DFT results

Calculations on the Shockley partial with its Burgers vector at 90° to the dislocation line in Si (Fd-3m) (Burgers vector 1/6⟨112⟩, line along ⟨110⟩, glide plane (111), core structure: glide set, with the single-period reconstruction, dipole array with cores 19 Å apart) with r2SCAN (remark: not checked against measurements) yield a shortest Si-Si bond length at the dislocation core of 2.31 Å and a d_max(Si–Si) at the core of 2.45 Å.